DFT results

| Compound | System | Functional | Remark | Energy relative to the polar form [meV per 5-atom cell] |
|---|---|---|---|---|
| In2Se3 monolayer (α-In2Se3 type) | at +4% biaxial strain, in a form with sixfold metals and the middle anion moved along a lattice vector, on the polar form's lattice | PBEsol | not checked against measurements | 98.64 |
| In2S3 monolayer (α-In2Se3 prototype) | at -2% biaxial strain, in a form that is polar, but stacked as AbBaC, on the polar form's lattice | r²SCAN+rVV10 | not checked against measurements | 7.11 |